Task: estimate the optB88-vdW result for the tetragonal LaIr4Ge6 (001) surface (I-42m, no. 121) (8.9 Å thick film) (remark: doubtful: it includes the strain energy of another functional's geometry).
Answer: surface energy σ 1.15 J m-2

Q: What does r2SCAN give for the monoclinic TaPt2Se3Te3 (010) surface (Cm, no. 8) (3.8 Å thick film)?
A: The surface energy σ is 0.29 J m-2.

Q: What does PBEsol give for the (11-20) surface of In5N3P2 (R3m) (5.6 Å film)?
A: The surface energy σ is 0.82 J m-2.

Q: What does SevenNet-0 (machine-learned potential) give for the tetragonal Ta3Mo4Cr (110) surface (P4/mmm, no. 123) (4.5 Å thick film)?
A: The surface energy σ is 2.42 J m-2.

Q: What does PET-OMat-S (machine-learned potential) give for the tetragonal CoAlGe (100) surface (P4/nmm, no. 129) (7.8 Å thick film)?
A: The surface energy σ is 1.31 J m-2.

Task: estimate the HSE06 result for the hexagonal LaYNi4Sn2 (11-20) surface (P-6m2, no. 187) (10.9 Å thick film) (remark: doubtful: it includes the strain energy of another functional's geometry).
Answer: surface energy σ 1.38 J m-2

Task: estimate the HSE06 result for the orthorhombic LaPdGe2 (001) surface (Cmcm, no. 63) (4.4 Å thick film) (remark: doubtful: it includes the strain energy of another functional's geometry).
Answer: surface energy σ 1.08 J m-2

Task: estimate the PBEsol+D3 result for the monoclinic CuHg2InSe4 (010) surface (Cm, no. 8) (4.2 Å thick film) (remark: doubtful: it includes the strain energy of another functional's geometry).
Answer: surface energy σ 0.47 J m-2

Q: What does r2SCAN give for the trigonal Ba6PtNi (10-10) surface (P-31c, no. 163) (13.2 Å thick film)?
A: The surface energy σ is 0.40 J m-2.

Q: What does rev-vdW-DF2 give for the orthorhombic Ta2Au (100) surface (Fmmm, no. 69) (9.1 Å thick film) (remark: doubtful: it includes the strain energy of another functional's geometry)?
A: The surface energy σ is 2.61 J m-2.

Task: estimate the PBEsol+D3(BJ) result for the (100) surface of BaZnO2 (Pnma) (9.0 Å film) (remark: doubtful: it includes the strain energy of another functional's geometry).
Answer: surface energy σ 1.54 J m-2

Q: What does SevenNet-l3i5 (machine-learned potential) give for the monoclinic Pd2InSb (100) surface (P21/c, no. 14) (7.9 Å thick film)?
A: The surface energy σ is 0.91 J m-2.